Simulation summary

crystal, space group, system, functional, remark, surface energy γ [J m⁻²]
Ba5Nb2O9(O2), "C2/c, monoclinic", (11-1) surface plane, DFT (r2SCAN), -, 0.84
Rh5Ge3(10-14) slab, "R-3m, rhombohedral", -, DFT (r2SCAN), -, 1.61
ZnHPTeO6(100) slab, "P2_1, monoclinic", -, r²SCAN+rVV10, -, 0.52
Ba2SrAs4(010) slab, "Fdd2, orthorhombic", -, r²SCAN+rVV10, -, 0.58
Ge2MoO6, Pbcn, (110) surface, r²SCAN+U, -, 1.07
SrLa2IrO6, P21/c, (010) surface, DFT (r2SCAN), -, 1.05
Cu24Al7As(110) slab, "Pm-3m, cubic", -, DFT (r2SCAN), -, 1.65
ZrTiBi(112) slab, "I4/mmm, tetragonal", -, r²SCAN+rVV10, -, 1.28
SrLaAlTaO5N, Imm2, (010) surface, DFT (r2SCAN), -, 1.52
CdZn2F6, Pbcn, (021) surface, DFT (r2SCAN), -, 0.67
LiBTeO5(100) slab, "P-1, triclinic", -, DFT (r2SCAN), -, 0.54
Cs2Th2Se5(011) slab, "Cmc2_1, orthorhombic", -, r²SCAN+rVV10, -, 0.51
MgRu2ZnSi2(001) slab, "P-4m2, tetragonal", -, DFT (r2SCAN), -, 1.08
Sr3LaTi4O12(210) slab, "Im-3, cubic", -, DFT (r2SCAN), -, 1.56
NiCu2Be2(310) slab, "P4/mbm, tetragonal", NM calculation, DFT (r2SCAN), -, 1.90
Ca7Cd4Sb4Te5, P-3m1, (01-15) surface, r²SCAN+rVV10, -, 0.51
Na2Ba3Ca5B6N12(100) slab, "P2/m, monoclinic", -, DFT (r2SCAN), may be polar, 1.14
Pb3As2S8(11-20) slab, "R-3c, rhombohedral", -, DFT (r2SCAN), -, 0.17
ScAu2(211) slab, "I4/mmm, tetragonal", -, DFT (r2SCAN), -, 1.49
CsIr2B2(001) slab, "P4/mmm, tetragonal", -, r²SCAN+rVV10, -, 0.52
La2CuAl3, P6/mmm, (0001) surface, DFT (r2SCAN), -, 1.10
Se5S(11-1) slab, "P1, triclinic", -, r²SCAN+rVV10, -, 0.21
B5AsP4(110) slab, "I-4, tetragonal", -, r²SCAN+rVV10, may be polar, 2.42
Zr5CN4(10-17) slab, "P6_3/mmc, hexagonal", -, DFT (r2SCAN), -, 2.26
Ni4TlPb4Bi8(120) slab, "P2_1, monoclinic", NM calculation, DFT (r2SCAN), perhaps lowered by a distortion, 0.14
ordered W1.5Mo1.5Te4(11-23) slab, "R3, rhombohedral", -, r²SCAN+rVV10, -, 0.57
Bi2GeO5(111) slab, "Cmc2_1, orthorhombic", -, DFT (r2SCAN), -, 0.87
FePd13, C2/m, (310) surface, DFT (r2SCAN), -, 1.67
CsReSiN4, P-3m1, (0001) surface, r²SCAN+rVV10, may be polar, 0.65
Pt6Sb(0001) slab, "P6_3/m, hexagonal", -, DFT (r2SCAN), perhaps lowered by a distortion, 1.15
Mg2Cu3Be(10-12) slab, "P6_3/mmc, hexagonal", -, DFT (PBEsol), -, 1.54
OsAs4, P21/c, (10-1) surface, r²SCAN+rVV10, -, 1.19